cubic V3Si by DFT-LDA -> DOS near EF (about ±0.2 eV) 1.567 states/eV per atom
Na2PbSb2 (Ibam) by HSE06 hybrid DFT -> DOS near EF (about ±0.2 eV) 0.061 states/eV per atom
Nb2Si3C5 (P3m1) by HSE06 hybrid DFT -> DOS near EF (about ±0.2 eV) 0.272 states/eV per atom
rutile-type IrO2, uniaxial strain ∥ [110]: +1% by r2SCAN meta-GGA -> DOS near EF (about ±0.2 eV) 0.485 states/eV per atom, Drude plasma energy ħω_p averaged over directions 3.866 eV, direction-averaged resistivity scaling figure of merit (ρ0λ) 12.11 10⁻¹⁶ Ω m², E_strain 1.531 meV atom⁻¹, uniaxial stress (+ tensile, − compressive) 4.515 GPa